First-principles data

[DFT (r2SCAN)] Sc5Ni4Zn [P4/mmm]: volume-specific absorption cross-section σ_abs/V of a small sphere in H₂O (400–700 nm) = 20 μm²/μm³, volume-specific absorption cross-section σ_abs/V of a small sphere in H₂O (700–1350 nm) = 10 μm²/μm³